Simulation summary

Compound & Space group & Case & Method & Remark & Result \\
\hline
corundum (Al2O3) & - & arsenic substitutional on oxygen, minimum-energy configuration at every charge state & DD-r²SCAN & not checked against measurements & (1-/0) defect level above the top of the valence band 5.86 eV; pressure coefficient of the (0/-1) charge transition level with respect to the valence band edge 19 meV/GPa; pressure coefficient of the (0/-1) transition level relative to the conduction band, as depth below the CBM 32 meV/GPa \\
cubic Y2O3 & Ia-3 & vacancy of O next to a vacancy of O, in its lowest form at each charge & HSE & not checked against measurements & (1-/0) defect level above the top of the valence band 5.23 eV; pressure coefficient of the (0/-1) charge transition level with respect to the valence band edge 14 meV/GPa; pressure coefficient of the (0/-1) transition level relative to the conduction band, as depth below the CBM 15 meV/GPa \\
InGaZnO4 & P2/m, #10 & defect pair of a zinc monovacancy and an oxygen monovacancy, cation-ordered structure, O site coordinated by 2 Ga + 2 Zn, average distance 1.99 Å, total magnetic moment 0 μB for q = +2 and 1 μB for q = +1, metastable configuration for q = +1 & DD-r²SCAN & one charge is never the lowest (negative U) & (1+/2+) defect level above the top of the valence band 3.54 eV; (1+/2+) defect level below the bottom of the conduction band 0.54 eV \\
Dy2O3 & Ia-3, #206 & tin substitutional on dysprosium, 8a site, CN = 6 (O), d_avg = 2.28 Å & G0W0 from r²SCAN + r²SCAN relaxation energies & the host's gap may be too narrow; not converged with the cell's size; not checked against measurements; 4f levels left out & (1-/1+) defect level above the top of the valence band 4.12 eV \\
macedonite (PbTiO3) & - & nitrogen substitutional on oxygen, 2c Wyckoff site, 2 Ti neighbors, mean distance 1.97 Å & G0W0 from r²SCAN + r²SCAN relaxation energies & the host's gap is unsure; not converged with the cell's size; not checked against measurements & (2+/3+) defect level above the top of the valence band 0.50 eV \\
BN & F-43m, #216 & iron substitutional on boron & DD-RSH-CAM & less sure for a partly filled d or f shell; this method missed its lab check & (1-/0) defect level above the top of the valence band 4.01 eV; (1-/0) defect level below the bottom of the conduction band 2.53 eV \\
rhombohedral Bi2Te3 & R-3m & interstitial B & HSE & a lower state may be missing; spin-orbit coupling matters here, and is left out; this method missed its lab check & (1+/3+) defect level above the top of the valence band 0.46 eV; (1+/3+) defect level below the bottom of the conduction band 0.37 eV \\
ordered Sc0.125Al0.875N & Cm, #8 & molybdenum interstitial defect, ordered phase of the alloy & r²SCAN with HSE06 band edges & a lower state may be missing; less sure for a partly filled d or f shell; the host's gap may be too narrow & (0/1+) defect level above the top of the valence band 4.06 eV; (0/1+) defect level below the bottom of the conduction band 1.28 eV \\